Relaxed structures from a DFT study of the reaction PH3(g) + Cl* → PH2* + HCl(g) (exchange with a surface group; the molecule's H atom bonds to the surface group's Cl atom, and the rest of the molecule stays on the surface) at a surface Ga atom on otherwise clean GaP(110); a neighbouring P bears H

They can include metastable forms, forms that only their symmetry keeps from distorting, and reference structures, such as a clean host or a free molecule. Many lattices were held, and may come from another functional. Learned potentials proposed many of the starting structures, and made any amorphous part.

A slab (1 Cl, 30 Ga, 16 H and 31 P atoms), relaxed in r2SCAN+rVV10 with the first 24 atoms held:
78
Lattice="11.5332 0 0 0 10.8736 0 0 0 25" pbc="T T F"
H 1.922 3.625 6
H 5.767 3.625 6
H 9.611 3.625 6
H 1.922 9.062 6
H 5.767 9.062 6
H 9.611 9.062 6
H 0 0.534 6.114
H 3.844 0.534 6.114
H 7.689 0.534 6.114
H 0 5.97 6.114
H 3.844 5.97 6.114
H 7.689 5.97 6.114
P 0 1.359 7.282
P 3.844 1.359 7.282
P 7.689 1.359 7.282
Ga 1.922 2.718 7.282
Ga 5.767 2.718 7.282
Ga 9.611 2.718 7.282
P 0 6.796 7.282
P 3.844 6.796 7.282
P 7.689 6.796 7.282
Ga 1.922 8.155 7.282
Ga 5.767 8.155 7.282
Ga 9.611 8.155 7.282
P 1.923 4.019 9.211
P 5.767 4.009 9.226
P 9.61 4.012 9.218
Ga 3.85 5.374 9.183
Ga 7.686 5.373 9.179
Ga 11.529 5.371 9.174
P 1.924 9.447 9.218
P 5.768 9.44 9.222
P 9.608 9.452 9.214
Ga 0 10.806 9.178
Ga 3.851 10.803 9.164
Ga 7.684 10.81 9.178
P 0 1.283 11.12
P 3.851 1.298 11.089
P 7.687 1.286 11.115
Ga 1.918 2.65 11.103
Ga 9.609 2.649 11.12
Ga 5.779 2.667 11.149
P 3.846 6.701 11.14
P 7.693 6.705 11.127
P 11.522 6.713 11.114
Ga 1.922 8.066 11.108
Ga 5.77 8.069 11.123
Ga 9.605 8.085 11.109
P 1.922 4.06 13.011
P 5.785 9.439 13.033
P 1.914 9.456 13.03
P 9.597 9.474 13.027
Ga 3.861 10.759 12.972
P 5.772 4.002 13.085
P 9.598 4.004 13.059
Ga 7.675 5.389 13.123
Ga 11.509 5.388 13.095
Ga 7.669 10.849 13.093
Ga 11.526 10.814 13.087
Ga 3.883 5.408 13.16
Ga 1.747 2.359 14.53
Ga 1.934 7.701 14.547
Ga 9.608 7.715 14.535
Ga 9.582 2.257 14.591
P 3.841 1.366 14.829
Ga 5.787 7.865 14.767
Ga 5.921 2.605 14.976
P 0 6.585 15.138
P 7.688 1.094 15.161
P 11.504 1.103 15.186
P 3.847 6.606 15.187
P 7.711 6.576 15.153
H 3.667 0.505 15.938
Cl 5.719 3.699 16.864
P 6.059 9.14 16.905
H 7.384 9.428 17.274
H 5.43 10.341 17.292
H 5.672 8.309 17.977

A slab (1 Cl, 30 Ga, 16 H and 31 P atoms), relaxed in r2SCAN+rVV10 with the first 24 atoms held:
78
Lattice="11.5332 0 0 0 10.8736 0 0 0 25" pbc="T T F"
H 1.922 3.625 6
H 5.767 3.625 6
H 9.611 3.625 6
H 1.922 9.062 6
H 5.767 9.062 6
H 9.611 9.062 6
H 0 0.534 6.114
H 3.844 0.534 6.114
H 7.689 0.534 6.114
H 0 5.97 6.114
H 3.844 5.97 6.114
H 7.689 5.97 6.114
P 0 1.359 7.282
P 3.844 1.359 7.282
P 7.689 1.359 7.282
Ga 1.922 2.718 7.282
Ga 5.767 2.718 7.282
Ga 9.611 2.718 7.282
P 0 6.796 7.282
P 3.844 6.796 7.282
P 7.689 6.796 7.282
Ga 1.922 8.155 7.282
Ga 5.767 8.155 7.282
Ga 9.611 8.155 7.282
P 1.923 4.019 9.211
P 5.768 4.01 9.226
P 9.611 4.012 9.218
Ga 3.85 5.375 9.183
Ga 7.687 5.373 9.178
Ga 11.53 5.372 9.175
P 1.924 9.447 9.221
P 5.769 9.442 9.222
P 9.609 9.453 9.216
Ga 0.001 10.806 9.177
Ga 3.85 10.803 9.164
Ga 7.685 10.81 9.177
P 0.001 1.282 11.121
P 3.853 1.296 11.09
P 7.689 1.285 11.115
Ga 1.92 2.648 11.101
Ga 9.61 2.647 11.118
Ga 5.781 2.666 11.149
P 3.847 6.705 11.139
P 7.694 6.707 11.126
P 11.523 6.716 11.115
Ga 1.921 8.069 11.114
Ga 5.771 8.071 11.122
Ga 9.606 8.088 11.113
P 1.924 4.064 13.007
P 5.789 9.44 13.035
P 1.916 9.455 13.039
P 9.602 9.472 13.036
Ga 3.863 10.757 12.975
P 5.774 4.003 13.084
P 9.6 4.005 13.055
Ga 7.677 5.392 13.12
Ga 11.51 5.39 13.092
Ga 7.675 10.85 13.096
Ga 11.529 10.816 13.091
Ga 3.886 5.411 13.157
Ga 1.749 2.365 14.526
Ga 9.613 7.712 14.547
Ga 9.584 2.261 14.59
Ga 1.936 7.698 14.559
P 3.841 1.37 14.828
Ga 5.791 7.865 14.767
Ga 5.922 2.608 14.979
P 0.003 6.576 15.143
P 7.691 1.097 15.162
P 11.507 1.109 15.188
P 3.853 6.605 15.188
P 7.712 6.573 15.152
H 3.664 0.512 15.94
Cl 5.725 3.704 16.866
P 6.053 9.155 16.9
H 5.478 10.399 17.226
H 7.376 9.38 17.32
H 5.578 8.379 17.978

A slab (1 Cl, 30 Ga, 16 H and 31 P atoms), relaxed in r2SCAN+rVV10 with the first 24 atoms held:
78
Lattice="11.5332 0 0 0 10.8736 0 0 0 25" pbc="T T F"
H 1.922 3.625 6
H 5.767 3.625 6
H 9.611 3.625 6
H 1.922 9.062 6
H 5.767 9.062 6
H 9.611 9.062 6
H 0 0.534 6.114
H 3.844 0.534 6.114
H 7.689 0.534 6.114
H 0 5.97 6.114
H 3.844 5.97 6.114
H 7.689 5.97 6.114
P 0 1.359 7.282
P 3.844 1.359 7.282
P 7.689 1.359 7.282
Ga 1.922 2.718 7.282
Ga 5.767 2.718 7.282
Ga 9.611 2.718 7.282
P 0 6.796 7.282
P 3.844 6.796 7.282
P 7.689 6.796 7.282
Ga 1.922 8.155 7.282
Ga 5.767 8.155 7.282
Ga 9.611 8.155 7.282
P 1.921 4.017 9.212
P 5.767 4.014 9.218
P 9.61 4.01 9.218
Ga 3.846 5.377 9.182
Ga 7.69 5.376 9.18
Ga 11.528 5.374 9.178
P 1.923 9.448 9.222
P 5.768 9.438 9.228
P 9.608 9.453 9.218
Ga -0.001 10.804 9.176
Ga 3.852 10.798 9.16
Ga 7.682 10.807 9.179
P 3.846 1.285 11.093
P 7.687 1.272 11.131
P 11.529 1.269 11.127
Ga 1.912 2.637 11.095
Ga 5.775 2.648 11.116
Ga 9.607 2.642 11.115
P 3.847 6.714 11.127
P 7.693 6.72 11.118
P 11.523 6.723 11.115
Ga 1.921 8.075 11.121
Ga 5.772 8.084 11.149
Ga 9.605 8.095 11.122
P 9.592 4.028 13.028
P 1.919 4.063 12.986
P 5.773 4.058 13.016
Ga 3.879 10.723 12.968
Ga 3.859 5.44 13.146
Ga 7.687 5.446 13.129
Ga 11.509 5.397 13.091
P 1.918 9.435 13.069
P 5.778 9.387 13.094
P 9.601 9.454 13.068
Ga 7.652 10.796 13.101
Ga 11.53 10.8 13.1
Ga 1.725 2.388 14.522
Ga 9.591 2.296 14.555
Ga 1.943 7.658 14.592
Ga 9.588 7.682 14.588
Ga 5.921 2.454 14.654
P 3.821 1.373 14.821
Ga 5.771 7.998 15.047
P 7.706 1.117 15.175
P 11.492 1.125 15.188
P 3.866 6.571 15.176
P 7.673 6.58 15.166
P 11.527 6.552 15.152
H 3.821 0.524 15.954
P 5.603 9.405 16.936
Cl 5.712 3.749 16.983
H 6.98 9.394 17.278
H 6.093 2.669 17.575
H 5.276 8.324 17.801

A slab (1 Cl, 30 Ga, 16 H and 31 P atoms), relaxed in r2SCAN+rVV10 with the first 24 atoms held:
78
Lattice="11.5332 0 0 0 10.8736 0 0 0 25" pbc="T T F"
H 1.922 3.625 6
H 5.767 3.625 6
H 9.611 3.625 6
H 1.922 9.062 6
H 5.767 9.062 6
H 9.611 9.062 6
H 0 0.534 6.114
H 3.844 0.534 6.114
H 7.689 0.534 6.114
H 0 5.97 6.114
H 3.844 5.97 6.114
H 7.689 5.97 6.114
P 0 1.359 7.282
P 3.844 1.359 7.282
P 7.689 1.359 7.282
Ga 1.922 2.718 7.282
Ga 5.767 2.718 7.282
Ga 9.611 2.718 7.282
P 0 6.796 7.282
P 3.844 6.796 7.282
P 7.689 6.796 7.282
Ga 1.922 8.155 7.282
Ga 5.767 8.155 7.282
Ga 9.611 8.155 7.282
P 1.921 4.017 9.211
P 5.767 4.015 9.217
P 9.61 4.01 9.218
Ga 3.846 5.377 9.181
Ga 7.69 5.377 9.18
Ga 11.529 5.374 9.178
P 1.923 9.449 9.221
P 5.768 9.438 9.228
P 9.608 9.454 9.217
Ga -0.001 10.804 9.176
Ga 3.852 10.799 9.161
Ga 7.682 10.807 9.179
P 3.847 1.284 11.094
P 7.688 1.269 11.132
P 11.53 1.268 11.127
Ga 1.913 2.635 11.094
Ga 5.777 2.646 11.112
Ga 9.607 2.639 11.113
P 3.845 6.718 11.123
P 7.692 6.721 11.117
P 11.521 6.727 11.113
Ga 1.92 8.079 11.121
Ga 5.772 8.086 11.15
Ga 9.603 8.098 11.122
P 9.59 4.03 13.022
P 1.916 4.064 12.981
P 5.772 4.06 13.007
Ga 3.877 10.723 12.971
Ga 3.857 5.44 13.137
Ga 7.687 5.447 13.129
Ga 11.507 5.399 13.086
P 1.918 9.435 13.073
P 5.777 9.387 13.097
P 9.598 9.458 13.07
Ga 7.649 10.799 13.106
Ga 11.529 10.8 13.103
Ga 9.589 2.302 14.549
Ga 1.72 2.392 14.518
Ga 1.943 7.653 14.592
Ga 9.588 7.683 14.586
Ga 5.912 2.462 14.651
P 3.816 1.378 14.82
Ga 5.769 7.993 15.046
P 11.526 6.55 15.148
P 7.701 1.13 15.178
P 11.488 1.13 15.187
P 3.866 6.563 15.172
P 7.675 6.579 15.167
H 3.82 0.532 15.956
P 5.589 9.394 16.936
Cl 5.692 3.784 16.964
H 6.972 9.426 17.253
H 6.309 2.811 17.542
H 5.315 8.302 17.804

A slab (1 Cl, 30 Ga, 16 H and 31 P atoms), relaxed in r2SCAN+rVV10 with the first 24 atoms held:
78
Lattice="11.5332 0 0 0 10.8736 0 0 0 25" pbc="T T F"
H 1.922 3.625 6
H 5.767 3.625 6
H 9.611 3.625 6
H 1.922 9.062 6
H 5.767 9.062 6
H 9.611 9.062 6
H 0 0.534 6.114
H 3.844 0.534 6.114
H 7.689 0.534 6.114
H 0 5.97 6.114
H 3.844 5.97 6.114
H 7.689 5.97 6.114
P 0 1.359 7.282
P 3.844 1.359 7.282
P 7.689 1.359 7.282
Ga 1.922 2.718 7.282
Ga 5.767 2.718 7.282
Ga 9.611 2.718 7.282
P 0 6.796 7.282
P 3.844 6.796 7.282
P 7.689 6.796 7.282
Ga 1.922 8.155 7.282
Ga 5.767 8.155 7.282
Ga 9.611 8.155 7.282
P 1.922 4.011 9.218
P 5.766 4.008 9.225
P 9.608 4.012 9.218
Ga 3.845 5.367 9.177
Ga 7.686 5.369 9.175
Ga 11.531 5.366 9.171
P 1.921 9.45 9.214
P 5.77 9.446 9.219
P 9.609 9.45 9.215
Ga 3.849 10.803 9.164
Ga 7.689 10.812 9.181
Ga 11.529 10.81 9.178
P 3.852 1.293 11.088
P 7.691 1.285 11.121
P 11.53 1.287 11.118
Ga 1.918 2.646 11.118
Ga 5.78 2.66 11.145
Ga 9.61 2.653 11.122
P 3.843 6.704 11.128
P 7.694 6.701 11.125
P 11.522 6.706 11.113
Ga 1.913 8.064 11.096
Ga 5.773 8.064 11.108
Ga 9.605 8.082 11.109
P 1.924 4.017 13.036
P 1.898 9.47 13.001
P 5.789 9.46 13.024
P 9.607 9.476 13.02
Ga 3.846 10.758 12.974
P 5.773 3.996 13.079
P 9.609 4.006 13.069
Ga 0 5.373 13.088
Ga 3.861 5.372 13.117
Ga 7.68 5.372 13.114
Ga 11.522 10.847 13.099
Ga 7.689 10.86 13.114
Ga 1.922 7.734 14.511
Ga 9.607 7.729 14.532
Ga 9.592 2.247 14.602
Ga 5.8 7.721 14.551
P 3.849 1.332 14.82
Ga 1.791 2.503 14.802
Ga 5.899 2.567 14.952
P 0.01 6.595 15.129
P 3.847 6.636 15.138
P 7.694 1.1 15.185
P 11.516 1.104 15.171
P 7.709 6.581 15.166
H 3.799 0.475 15.947
Cl 5.568 3.718 16.819
P 1.971 3.773 16.892
H 2.739 4.954 16.916
H 0.741 4.178 17.439
H 2.517 3.024 17.95

A slab (1 Cl, 30 Ga, 16 H and 31 P atoms), relaxed in r2SCAN+rVV10 with the first 24 atoms held:
78
Lattice="11.5332 0 0 0 10.8736 0 0 0 25" pbc="T T F"
H 1.922 3.625 6
H 5.767 3.625 6
H 9.611 3.625 6
H 1.922 9.062 6
H 5.767 9.062 6
H 9.611 9.062 6
H 0 0.534 6.114
H 3.844 0.534 6.114
H 7.689 0.534 6.114
H 0 5.97 6.114
H 3.844 5.97 6.114
H 7.689 5.97 6.114
P 0 1.359 7.282
P 3.844 1.359 7.282
P 7.689 1.359 7.282
Ga 1.922 2.718 7.282
Ga 5.767 2.718 7.282
Ga 9.611 2.718 7.282
P 0 6.796 7.282
P 3.844 6.796 7.282
P 7.689 6.796 7.282
Ga 1.922 8.155 7.282
Ga 5.767 8.155 7.282
Ga 9.611 8.155 7.282
P 1.924 4.02 9.211
P 5.767 4.009 9.227
P 9.611 4.013 9.217
Ga 3.851 5.376 9.183
Ga 7.686 5.373 9.179
Ga 11.53 5.372 9.174
P 1.924 9.447 9.22
P 5.768 9.441 9.223
P 9.608 9.453 9.215
Ga 0 10.805 9.177
Ga 3.85 10.802 9.164
Ga 7.683 10.81 9.176
P 0.001 1.283 11.119
P 3.853 1.296 11.09
P 7.689 1.285 11.115
Ga 1.92 2.648 11.1
Ga 9.61 2.648 11.116
Ga 5.781 2.665 11.15
P 3.847 6.704 11.139
P 7.694 6.706 11.126
P 11.523 6.715 11.114
Ga 1.922 8.068 11.112
Ga 5.771 8.07 11.124
Ga 9.606 8.086 11.111
P 1.925 4.061 13.007
P 5.789 9.44 13.036
P 1.916 9.456 13.035
P 9.601 9.475 13.03
Ga 3.864 10.758 12.975
P 5.774 4.002 13.085
P 9.601 4.004 13.053
Ga 7.678 5.388 13.12
Ga 11.512 5.389 13.092
Ga 11.53 10.816 13.086
Ga 7.674 10.851 13.096
Ga 3.886 5.408 13.156
Ga 1.751 2.36 14.526
Ga 9.614 7.714 14.537
Ga 9.585 2.26 14.588
Ga 1.937 7.7 14.554
P 3.844 1.368 14.83
Ga 5.792 7.863 14.766
Ga 5.923 2.609 14.979
P 0.003 6.579 15.139
P 7.716 6.573 15.149
P 7.692 1.098 15.163
P 11.508 1.107 15.183
P 3.852 6.605 15.185
H 3.669 0.508 15.94
Cl 5.721 3.702 16.868
P 6.072 9.121 16.913
H 7.394 9.435 17.269
H 5.419 10.302 17.324
H 5.718 8.266 17.977

A slab (30 Ga, 15 H and 31 P atoms), relaxed in r2SCAN+rVV10 with the first 24 atoms held:
76
Lattice="11.5332 0 0 0 10.8736 0 0 0 25" pbc="T T F"
H 1.922 3.625 6
H 5.767 3.625 6
H 9.611 3.625 6
H 1.922 9.062 6
H 5.767 9.062 6
H 9.611 9.062 6
H 0 0.534 6.114
H 3.844 0.534 6.114
H 7.689 0.534 6.114
H 0 5.97 6.114
H 3.844 5.97 6.114
H 7.689 5.97 6.114
P 0 1.359 7.282
P 3.844 1.359 7.282
P 7.689 1.359 7.282
Ga 1.922 2.718 7.282
Ga 5.767 2.718 7.282
Ga 9.611 2.718 7.282
P 0 6.796 7.282
P 3.844 6.796 7.282
P 7.689 6.796 7.282
Ga 1.922 8.155 7.282
Ga 5.767 8.155 7.282
Ga 9.611 8.155 7.282
P 1.919 4.017 9.211
P 5.767 4.019 9.213
P 9.609 4.011 9.218
Ga 3.843 5.378 9.182
Ga 7.691 5.38 9.181
Ga 11.526 5.376 9.178
P 1.922 9.447 9.222
P 5.767 9.436 9.229
P 9.608 9.452 9.218
Ga 3.852 10.797 9.162
Ga 7.682 10.804 9.178
Ga 11.53 10.804 9.175
P 3.845 1.284 11.094
P 7.688 1.27 11.128
P 11.528 1.265 11.127
Ga 1.909 2.634 11.092
Ga 5.776 2.646 11.102
Ga 9.609 2.64 11.115
P 3.845 6.714 11.127
P 7.692 6.722 11.119
P 11.522 6.727 11.116
Ga 1.92 8.08 11.124
Ga 9.602 8.098 11.125
Ga 5.77 8.086 11.154
P 9.593 4.026 13.027
P 1.917 4.057 12.982
P 5.776 4.063 13.002
Ga 3.882 10.73 12.978
Ga 3.851 5.437 13.144
Ga 7.691 5.447 13.131
Ga 11.508 5.398 13.09
P 1.92 9.44 13.076
P 5.777 9.386 13.102
P 9.6 9.456 13.076
Ga 7.651 10.796 13.099
Ga 11.53 10.802 13.107
Ga 1.729 2.392 14.529
Ga 9.599 2.302 14.562
Ga 5.947 2.392 14.553
Ga 1.945 7.654 14.592
Ga 9.581 7.677 14.593
P 3.836 1.393 14.848
P 11.525 6.553 15.148
Ga 5.762 7.984 15.053
P 7.713 1.12 15.194
P 11.498 1.126 15.194
P 3.859 6.553 15.175
P 7.667 6.568 15.17
H 3.874 0.522 15.965
P 5.539 9.378 16.934
H 6.913 9.458 17.275
H 5.275 8.287 17.805
